DFT results

r2SCAN with semicore states run on amorphous InGaZnO4 of low density (5.53 g/cm³), Zn atom (bonded to 4 O at 1.84 to 2.19 Å), defect-free, quenched sample 8 (remark: such values missed their lab check; a learned potential made the glass) finished: ⁶⁷Zn quadrupole coupling constant (C_Q) = -40.3 MHz